Computed values

Formula; Space group; Case; Theory; Remark; Result
Ag4Au2Cu; Immm; -; r²SCAN; -; volume 16.6 Å³ per atom
Ru2PtNiAl4; P4mm; substitutional indium impurity at the ruthenium site (14-fold site), 1/8 substitution; PBEsol; -; substitution energy 1.67 eV
SrTa4O11; P6_322; substitutional lead impurity at the tantalum site (site 2 of 2), 1/8 substitution; HSE06; -; "calculated widest gap in the density of states around EF 3.230 eV; calculated ε(lowest unoccupied) − ε(highest occupied) 0.000 eV"
Fe3Ge; Fm-3m; Ga substituting for Ge, 1 in 8; rMS-RPBEl; -; "DOS near EF (about ±0.4 eV) 0.876 states/eV per atom; spin polarization around the Fermi energy -41.04 %; net spin magnetization integrated over the cell 51.87 μ_B; largest local magnetic moment (spin contribution) 2.518 μ_B"
Y3Pt2AgIn3 (10-10) surface; P-62m; t_film = 6.7 Å; LDA; doubtful: it includes the strain energy of another functional's geometry; E_surf 1.64 J/m²
YLuS3; Cmcm; (110) surface, 7.1 Å film; HSE06; -; E_surf 0.95 J/m²
CrIrCo2 (001) surface; Cmcm; t_film = 6.0 Å; PBEsol; doubtful; work function Φ 5.21 eV
Fe2NiTe2; Ibam; ultrathin sheet, 1 monolayer; rVV10; -; work function Φ 4.29 eV
hafnium oxide; -; (110)-oriented slab, ~11 Å thick, outermost O replaced by Se; r²SCAN; doubtful; DOS near EF (about ±0.2 eV) 0.263 states/eV per atom
CrNi7; Fm-3m; neutral chromium vacancy defect, Ni-rich case, periodic cell with 32 atoms; BEEF-vdW; doubtful: it includes the strain energy of another functional's geometry; E_f 0.90 eV
CuIn5; I4/mcm; -; r²SCAN; -; formation energy per atom 0.02 eV per atom
Y3RuGa3Ge2 (10-10) surface; P-62m; t_film = 6.0 Å; r²SCAN; -; work function Φ 3.34 eV